DFT results

Formula & Symmetry & Case & Theory & Remark & Result \\
\hline
cubic Sc$_{31}$RhAg$_{32}$ & Im-3m, No. 229 & - & r2SCAN & - & mass per unit volume 6.51 g/cc; energy relative to the most stable decomposition products 30 meV/atom; atomisation energy per atom 3.73 eV/atom; electronic DOS g(E$_F$) 0.72 per eV per atom \\
rock-salt PrN & Fm-3m & - & r2SCAN & 4f moments left out & net magnetic moment μ 0.00 μ_B/atom \\
Zn4Cr3P8O28Te & P1 & - & r2SCAN+U & - & mass per unit volume 3.91 g/cc; energy relative to the most stable decomposition products 104 meV/atom \\
hexagonal CaSmGa & P6$_3$/mmc, No. 194 & (10-11) surface plane & r2SCAN & - & work function Φ 2.63 eV \\